| crystal | space group | system | method | remark | result |
|---|---|---|---|---|---|
| hexagonal La2O3(0001) hydroxylated to 10.0 OH groups per nm² | - | band of the Mo-O stretch of O bonded to La and Mo (one mode per cell) at the reacting site after the step O-H* + MoO2Cl2 → O-MoO2Cl* + HCl, 1.2 nm² per periodic cell | rev-vdW-DF2 | one of several forms of this termination; the product may have lower forms | average length of the stretching bonds 1.760 angstrom |
| ligand redistribution MoH2Cl2(g) + AlH3(g) → MoH3Cl(g) + AlH2Cl(g) | - | - | ωB97X-D3(BJ) | - | r_Mo–H (new bond in product 1) 1.68 angstrom; Mayer bond order between the newly bonded Mo and H atoms in the first product 0.98; partial atomic charge (Hirshfeld) on Mo in product 1 0.55 e; new Al–Cl bond length in the second product 2.10 angstrom; MBO(Al–Cl) for the new bond in the second product 1.18; q_Hirshfeld(Al) in product 2 0.52 e |
| Al vacancy in the interfacial region of pseudomorphic Al0.5Ga0.5N on GaN(0001) | - | 3.5 Å into the Al0.5Ga0.5N from interface 2, the N face, (000-1), of GaN against Al0.5Ga0.5N, at a site bonded to 4 N, Fermi level at the VBM of GaN, against fcc Al | r2SCAN meta-GGA | one site in one model; not checked against measurements | formation energy for a defect charge of 0 9.35 eV; formation energy for a defect charge of -1 10.14 eV; formation energy for a defect charge of -2 11.36 eV; formation energy for a defect charge of -3 12.96 eV |
| tetragonal BaTiO3(001) thin film (space group P4mm) with platinum (001) top and bottom electrodes shorted together | - | 17 cation monolayers, TiO2 terminal planes, fcc Pt electrodes at the film's in-plane lattice, atomically sharp monodomain model, top-interface terminating cations all swapped for Hf, P↑ (toward the top interface) | LDA on r²SCAN+rVV10 geometries | not checked against measurements; a band edge may be pinned at the Fermi level; carriers spilled into the film in r2SCAN+rVV10, so barriers and fields reflect a pinned band edge, not the interface in the reference capacitor | change in the top electron barrier on going from the stoichiometric to the off-stoichiometric interface 0.65 eV |
| Br-adsorbed Ag(111) (θ = 4.6 Br/nm², initially adsorbate-free surface) | - | 0.86 nm² slab cell | r²SCAN+rVV10 | - | pre-modification mean Bader charge of surface Ag that becomes bonded to 1 added Br -0.02 e; Q_Bader (mean, after modification) of surface Ag bonded to 1 added Br 0.13 e; pre-modification average Ag–Ag back-bond distance (bonds that remain unbroken) at surface Ag sites that bind 1 added Br 2.881 angstrom; average backbond length to Ag after the modification for surface Ag bound to 1 of the added Br (intact backbonds only) 2.876 angstrom |
| non-crystalline In–Ga–Zn oxide with [In]:[Ga]:[Zn] = 4:1:1 | - | Ga atom (bonded to 4 O at 1.82 to 1.88 Å), undefected host, quenched structure no. 7 | r²SCAN with semicore states | such values missed their lab check; a learned potential made the glass | ⁷¹Ga quadrupolar coupling constant C_Q 12.2 MHz |
| the aqueous equilibrium [Sr(C3H2O4)(H2O)7] ⇌ [Sr(C3H2O4)(OH)(H2O)5]⁻ + H2O + H⁺ | - | ligand, in any protonation state: malonate | ωB97M-V/SMD//B3LYP-D4 with no outer waters and a literature proton hydration energy | this method missed its lab check; the method's mean absolute error on like measurements is 4.1 log units | pK_a at 25 °C 18.2; Δ_rG⦵(25 °C) 103.8 kJ mol⁻¹ |
| rs-BaO (16-f.u. supercell, 2 Ba replaced with Mg) | - | single SQS realization, lattice and atoms fully relaxed at zero pressure, Cm, axes a_pc ≤ b_pc ≤ c_pc | DFT (PBEsol) | not checked against measurements; the cell is polar, so this may be a frozen ferroelectric's response; includes local shifts around the defects | P_ionic from formal oxidation states 22.5 μC cm⁻² |
| amorphous InGaZnO4 cooled from the melt at 270 K/ps | - | O atom (bonded to 2 Ga and 1 Zn; 3.43 Å from the defect) at an O vacancy with one H 2.3 Å away (charge -1; as H on metal; the missing O was bonded to 2 In and 2 Zn; the metals nearest to the vacant site are Zn at 1.6 Å, In at 1.8 Å, Zn at 1.9 Å, In at 2.3 Å and Ga at 3.4 Å) | r2SCAN meta-GGA | such values missed their lab check; a learned potential made the glass; it may ionize in a larger cell; metals trap two of the electrons, and in HSE06 such forms are almost never as stable as charge +1 | electric quadrupole coupling constant C_Q of the O-17 nucleus 5.74 MHz; electric field gradient asymmetry parameter 0.79 |
| ordered In0.125Al0.875N | No. 8 | K interstitial (K_i), ordered alloy | r2SCAN meta-GGA | - | K–N nearest-neighbour bond length for charge +1 2.19 angstrom |
| amorphous Ga-Zn oxide (Ga:Zn = 2:1) | - | Ga atom (bonded to 4 O; 3.85 Å from the defect) at an O vacancy (charge 0; the missing O was bonded to 3 Ga; nearest metals Ga at 1.3 Å, Ga at 1.8 Å, Ga at 2.9 Å, Zn at 3.4 Å and Ga at 3.5 Å) | r2SCAN meta-GGA | not checked against measurements; a learned potential made the glass; includes a lasting rearrangement of the glass; with the core hole its sign may differ | initial-state contribution to the Ga 1s binding energy shift from the average over Ga atoms in the defect-free film -0.17 eV; initial-state Ga 1s core-level shift (CLS) from the same atom's binding energy in the pristine structure -0.10 eV |
| amorphous In-Ga oxide (In:Ga = 1:1) | - | O atom (neighbours Ga at 1.90 Å (which has 5 O), Ga at 2.00 Å (5 O), In at 2.08 Å (6 O), In at 2.20 Å (6 O)), defect-free, quenched sample 6, 1 eV broadening, energy scale calibrated to ZnO's measured peak | r²SCAN with a full core hole | not checked against measurements; a learned potential made the glass | O K-edge XAS peak cross-section (1st of 2 peaks) 1.41 Mb; O K-edge absorption cross section at the 2nd of 2 peaks 0.72 Mb |
| Mg in place of one Si atom in the top plane of the Si-terminated ZrSi2(021) surface | - | axes c < a < b | r²SCAN+rVV10 on rescaled rev-vdW-DF2 geometries | the same calculation in rev-vdW-DF2 missed its lab check on pure metals; metastable, as the impurity lies lower away from the site | substitution energy E_sub (Mg on the Si site, elemental solid reference states) 0.52 eV; solute segregation energy (zero at the corresponding site 5.6 Å deep, negative where this site is more stable) -0.94 eV |
| reaction AlH3(N(CH3)3)* → AlH3* + N(CH3)3* on Rh(111) precovered with 1.3 hfac per nm² | - | 1.57 nm² cell, hfac: hexafluoroacetylacetonate | RPBE//rev-vdW-DF2 | the clean surface was searched harder than the layer; only an estimate, as no saddle converged; the clean surface's value is doubtful; the clean surface's cell may differ in width | ΔΔE_TS (covered − clean, each vs. gas phase) 0.82 eV |
| a Si dangling bond (backed by two Si and one O) with added O near the interface of HfO2/SiO2 on Si(001) | - | 0.6 Å into the Si from interface 1, the upper (001) face of Si against SiO2 | TASK | one site in one model; one charge is only metastable; a lower structure may be missing; the passivant also bonds to other atoms; the same calculation in HSE06 missed its lab check | trap energy E_T − E_V for the 0/-1 transition, referenced to the Si valence band -0.14 eV |
| SiHCl3 adsorbed on Si-terminated CoSi2(111) precovered with 0.7 iPr-dad per nm² | - | 1.49 nm² cell, iPr-dad: 1,4-diisopropyl-1,4-diazabutadiene | RPBE//rev-vdW-DF2 | the same calculation in rev-vdW-DF2 missed its lab check on clean surfaces | adsorption energy ΔE_ads (exothermic negative) 0.16 eV |
| gas-phase abstraction Ru(acac)3 + CH3 → Ru(CH3C(O)CHC(CH2)O)(acac)2 + CH4 | - | acac: acetylacetonate | r²SCAN-D4//ωB97X-D3(BJ) | the same calculation in ωB97M-V missed its lab check on transition metals' reaction enthalpies | 298 K reaction enthalpy -62.8 kJ mol⁻¹ |
| bilayer of GaSe-type Ga2SeTe (Te-Ga-Ga-Se from the bottom) on GaSe-type Ga2SeTe (Se-Ga-Ga-Te from the bottom) in AbbA AbbA stacking | - | registry given bottom first, anions in caps | r²SCAN+rVV10 | not checked against measurements | energy referenced to the AbbA BccB configuration 73.00 meV per unit cell; interlayer distance between facing atomic planes 4.294 angstrom |
| non-crystalline In–Ga–Zn oxide with [In]:[Ga]:[Zn] = 3:2:1 | - | O atom (bonded to 3 In and 1 Ga; 3.51 Å from the defect) at interstitial H (charge +1; as a hydroxyl; nearest metals Zn at 2.4 Å, Ga at 2.5 Å, Zn at 2.5 Å, In at 2.9 Å and In at 3.1 Å) | LAK on r²SCAN geometries | such values missed their lab check; a learned potential made the glass; the sign means little, as η is near 1 | electric quadrupole coupling constant C_Q of the O-17 nucleus -1.54 MHz |
| gaseous Mg(NEtMe)2 | - | name: bis(ethylmethylamido)magnesium | G0W0@ωB97X-D3(BJ)//ωB97X-D3(BJ) | not checked against measurements | E_B of occupied level 2 (numbered from the HOMO, degenerate levels grouped) 7.7 eV; E_B of occupied level 3 (numbered from the HOMO, degenerate levels grouped) 10.2 eV; E_B of occupied level 4 (numbered from the HOMO, degenerate levels grouped) 11.0 eV; E_B of occupied level 5 (numbered from the HOMO, degenerate levels grouped) 12.2 eV; E_B of occupied level 6 (numbered from the HOMO, degenerate levels grouped) 12.7 eV; E_B of occupied level 7 (numbered from the HOMO, degenerate levels grouped) 13.5 eV |
| an O vacancy near the interface of SiO2 on Si0.75Ge0.25(001) strained to Si | - | 5.7 Å into the amorphous SiO2 from interface 1, total charge 0, reaction: Si-Si + HF → Si-F + H-Si | HISS | one path at one site in one model; an end point may not be fully relaxed; not checked against measurements | ΔE_TS vs. neutral site + HF(g) 1.46 eV; relative energy of the final state (zero: separated neutral site and HF gas molecule) -2.89 eV |
| Ta | No. 229 | randomly distributed substitutional Mo on Ta sites, c = 6.0/100 per lattice site | DFT (PBEsol) | - | density 16.8 g/cm³; relative volume difference from the pristine crystal with the same number of sites (uncertain by 0.5 percentage points or more) -0.9 % |
| TiC | No. 225 | Cl interstitial (Cl_i), energetically most favorable site, gaseous Cl2 as the Cl reservoir | r²SCAN+rVV10 on rescaled r²SCAN geometries | not checked against measurements; the lowest interstitial has a host atom off its site, which may take a high barrier to reach | dissolution energy neglecting zero-point vibrations 3.59 eV; solution energy including r2SCAN zero-point energy 3.64 eV |
| dissociation of adsorbed TaF5 into TaF4* and F* on Si-terminated TaSi2(10-12) bearing 6.5 CH3 per nm² | - | slab cell with a surface area of 1.53 nm² | rev-vdW-DF2 | the surface itself rearranges; the layer rearranges into a higher form than its reference, and a lower one may exist; getting through the layer probably has a higher barrier | TS Ta···F distance (bond cleavage) 2.86 angstrom; modulus of the imaginary harmonic frequency of the transition structure on a rigid slab 6 cm-1; q_Bader(ads) at the TS -1.22 e; ΔE_ZPE‡ for the forward reaction 0.00 eV |
| gaseous SeOBr | - | name: bromooxoselenium | binary-encounter-Bethe (BEB) theory on G0W0 levels//ωB97X-D3(BJ) | not checked against measurements | total cross section for ionization by electron impact at 10 eV 0.0329 Å²; total cross section for ionization by electron impact at 12 eV 0.372 Å²; total cross section for ionization by electron impact at 15 eV 1.61 Å²; total cross section for ionization by electron impact at 20 eV 3.84 Å²; total cross section for ionization by electron impact at 30 eV 6.74 Å²; total cross section for ionization by electron impact at 50 eV 9.02 Å² |
| hydroxylated monoclinic HfO2(-111), with 2.3 terminal OH and 2.3 bridging OH per nm² | - | band of the symmetric Hf-O stretch of OH bonded to two Hf (mixed with the bend of OH bonded to two Hf; Hf-O stretch of OH bonded to two Hf; 2 modes per cell) at the reacting site before the step O-H* + O-HfCl3* → (O)2HfCl2* + HCl (earlier: HfCl4 binds at O-H and loses Cl as HCl), 1.3 nm² cell | DFT (PBEsol) | - | average length of the stretching bonds 2.105 angstrom |
| wurtzite Al0.67Sc0.33N doped with 16.7% Y on the cation sites | - | (0001)-oriented film at -3% biaxial strain, single Al24Sc16Y8N48 special quasirandom structure, lowest unconstrained polarization-switching path found for 48 formula units | DFT-LDA | not checked against measurements | activation barrier for ferroelectric switching 56.7 meV per formula unit |
| N on O's site with added H near the interface of amorphous SiO2 on amorphous InGaZnO4 | - | 6.3 Å into the amorphous InGaZnO4 from interface 2 | HISS | one site in one model; the passivant doesn't stay bonded at the defect; includes a wider rearrangement of the stack; an unsure charge correction; the same calculation in HSE06 missed its lab check | (+6/+2) charge transition level above the a-InGaZnO4 VBM 2.43 eV |
| rutile SnO2 | No. 136 | Co-for-Sn substitution (Co_Sn), charge +1, spin 1, about C2v symmetry, nucleus: Co with 6 O at 1.81 to 1.99 Å, part of the defect and with the most spin | HSE06 hybrid DFT | the ground state is unsure | ∫(ρ↑ − ρ↓) dV over the atom's Voronoi cell 0.997 electrons; s-orbital spin population in the atom's PAW sphere 0.003 electrons; l = 1 component of the spin population in the atom's PAW sphere 0.003 electrons; d-orbital spin population in the atom's PAW sphere 0.978 electrons |
| cadmium-doped BAs (F-43m) with a dopant concentration of 5.7×10²⁰ atoms/cm³ (1.56% of the boron replaced) | - | periodically doped with neutral impurities, r2SCAN cell parameters from before doping, excluding SOC | TASK on r²SCAN geometries | not checked against measurements; its carriers are neither clearly free nor bound | v/v_0 of the valence band, unfolded, at the energy one hole per dopant would reach 0.80; Bloch character retained by the unfolded valence band at the energy to which one hole per dopant would empty it 55 %; atom-projected Cd fraction of the valence band at E_F for a hole density equal to the dopant density 9.3 %; fraction of undoped valence-band states on the atom that the dopant replaces, at E_F for one hole per dopant 0.7 % |
| GaN(0001), with three F for every four top Ga atoms, after adsorbing 1.9 HF per nm² | - | 1.05 nm² cell | HSE06//r²SCAN+rVV10 | a rebuilt layer, which a real surface needn't reach; the polar slab has an unscreened field | change in vacuum level on surface modification, aligned to the potential in the slab interior -0.74 eV |
| substitutional Bi on the Ti site in amorphous Ti42Si8N50 | - | mean across local environments, one per site | PBEsol on r²SCAN geometries | not checked against measurements; a learned potential made the glass; some hops don't start from their lowest state; sites were chosen for an easy hop of the host's atom | E_m (hop into adjacent Ti vacancy) 0.38 eV |